When an In atom (neighbours O at 2.02, 2.09, 2.10, 2.19 and 2.29 Å; nearest metal In at 3.22 Å; 2.44 Å from the defect) at an O vacancy (charge +2; the missing O was bonded to 1 In and 2 Ga; nearest metals Ga at 2.1 Å, In at 2.4 Å, Ga at 2.6 Å, In at 3.3 Å and In at 3.3 Å) in non-crystalline In-Ga oxide of metal composition In:Ga = 2:1 is calculated with r2SCAN meta-GGA (remark: not checked against measurements; a learned potential made the glass; without the cell's charged background, about 0.2 eV higher per unit of positive charge; with the core hole its sign may differ), the In 1s binding energy shift in the initial-state approximation, relative to the In mean in the pristine film is 0.12 eV and the ΔE$_{B}$(In 1s, initial state) with respect to the same site in the defect-free cell is 0.51 eV.

When an In atom (with a share of the trapped electrons; neighbours O at 2.10, 2.16, 2.22 and 2.31 Å; nearest metal In at 2.82 Å; 5.3 Å from the defect) at interstitial H (charge -1; as a hydroxyl; nearest metals In at 2.6 Å, In at 2.7 Å, In at 2.9 Å, In at 2.9 Å and Ga at 3.2 Å) in In-Ga-Zn oxide (amorphous, 3:2:1 metal atomic ratio) is calculated with r2SCAN meta-GGA (remark: not checked against measurements; a learned potential made the glass; it may ionize in a larger cell; metals trap two of the electrons, and in HSE06 such forms are almost never as stable as charge +1; without the cell's charged background, about 0.2 eV higher per unit of positive charge; with the core hole its sign may differ), the In 1s binding energy shift in the initial-state approximation, relative to the In mean in the pristine film is -0.01 eV and the ΔE$_{B}$(In 1s, initial state) with respect to the same site in the defect-free cell is -0.36 eV.

We ran r2SCAN meta-GGA on an In atom (bonded to 6 O; 3.94 Å from the defect) at interstitial H (charge -1; as H on metal; nearest metals Ga at 1.6 Å, Zn at 1.8 Å, Zn at 2.5 Å, Ga at 2.6 Å and Zn at 2.7 Å) in a-InGaZnO$_{4}$ obtained at a quenching rate of 3 K ps⁻¹ (remark: not checked against measurements; a learned potential made the glass; usually not the lowest form at this charge; without the cell's charged background, about 0.2 eV higher per unit of positive charge; with the core hole its sign may differ) and found that its In 1s binding energy shift in the initial-state approximation, relative to the In mean in the pristine film is -0.06 eV and its ΔE$_{B}$(In 1s, initial state) with respect to the same site in the defect-free cell is -0.07 eV.

When an In atom (bonded to 5 O; 3.59 Å from the defect) at an O vacancy holding one H (charge -1; as H on metal; the missing O was bonded to 1 In and 3 Zn; nearest metals Zn at 1.6 Å, Zn at 1.8 Å, In at 2.0 Å, Zn at 2.2 Å and Zn at 3.1 Å) in In-Ga-Zn oxide (amorphous, 5:1:6 metal atomic ratio) is calculated with r2SCAN meta-GGA (remark: not checked against measurements; a learned potential made the glass; it may ionize in a larger cell; metals trap two of the electrons, and in HSE06 such forms are almost never as stable as charge +1; without the cell's charged background, about 0.2 eV higher per unit of positive charge; with the core hole its sign may differ), the In 1s binding energy shift in the initial-state approximation, relative to the In mean in the pristine film is 0.39 eV and the ΔE$_{B}$(In 1s, initial state) with respect to the same site in the defect-free cell is 0.10 eV.

When an In atom (bonded to 6 O; 2.21 Å from the defect) at an O vacancy (charge +2; the missing O was bonded to 4 In and 1 Ga; nearest metals Ga at 2.2 Å, In at 2.2 Å, In at 2.4 Å, In at 2.5 Å and In at 2.6 Å) in non-crystalline In-Ga oxide of metal composition In:Ga = 3:1 is calculated with r2SCAN meta-GGA (remark: not checked against measurements; a learned potential made the glass; includes a lasting rearrangement of the glass; without the cell's charged background, about 0.2 eV higher per unit of positive charge; with the core hole its sign may differ), the In 1s binding energy shift in the initial-state approximation, relative to the In mean in the pristine film is 0.68 eV and the ΔE$_{B}$(In 1s, initial state) with respect to the same site in the defect-free cell is 0.34 eV.

We ran r2SCAN meta-GGA on an In atom (bonded to 5 O; 2.84 Å from the defect) at an O vacancy holding one H (charge +1; as H on metal; the missing O was bonded to 1 In and 2 Zn; nearest metals Zn at 1.8 Å, Zn at 1.9 Å, In at 2.8 Å, Zn at 2.8 Å and Zn at 3.3 Å) in amorphous In-Ga-Zn oxide (In:Ga:Zn = 1:1:2) (remark: not checked against measurements; a learned potential made the glass; without the cell's charged background, about 0.2 eV higher per unit of positive charge; with the core hole its sign may differ) and found that its In 1s binding energy shift in the initial-state approximation, relative to the In mean in the pristine film is 0.48 eV and its ΔE$_{B}$(In 1s, initial state) with respect to the same site in the defect-free cell is 0.60 eV.

We ran r2SCAN meta-GGA on an In atom (neighbours O at 2.11, 2.12, 2.17, 2.34 and 2.39 Å; H at 1.89 Å; nearest metal Zn at 2.94 Å; 1.89 Å from the defect) at interstitial H (charge -1; as H on metal; nearest metals In at 1.9 Å, In at 2.0 Å, In at 2.2 Å, Zn at 2.9 Å and Ga at 3.2 Å) in In-Ga-Zn oxide (amorphous, 2:2:1 metal atomic ratio) (remark: not checked against measurements; a learned potential made the glass; usually not the lowest form at this charge; without the cell's charged background, about 0.2 eV higher per unit of positive charge; with the core hole its sign may differ) and found that its In 1s binding energy shift in the initial-state approximation, relative to the In mean in the pristine film is 0.08 eV and its ΔE$_{B}$(In 1s, initial state) with respect to the same site in the defect-free cell is -0.18 eV.

We ran r2SCAN meta-GGA on an In atom (neighbours O at 2.09, 2.17, 2.21 and 2.30 Å; H at 1.80 Å; nearest metal Zn at 3.01 Å; 1.8 Å from the defect) at interstitial H (charge -1; as H on metal; nearest metals In at 1.8 Å, Zn at 2.2 Å, Zn at 2.9 Å, Zn at 2.9 Å and Ga at 3.1 Å) in In-Ga-Zn oxide (amorphous, 1:3:2 metal atomic ratio) (remark: not checked against measurements; a learned potential made the glass; usually not the lowest form at this charge; includes a lasting rearrangement of the glass; without the cell's charged background, about 0.2 eV higher per unit of positive charge; with the core hole its sign may differ) and found that its In 1s binding energy shift in the initial-state approximation, relative to the In mean in the pristine film is 0.46 eV and its ΔE$_{B}$(In 1s, initial state) with respect to the same site in the defect-free cell is 0.16 eV.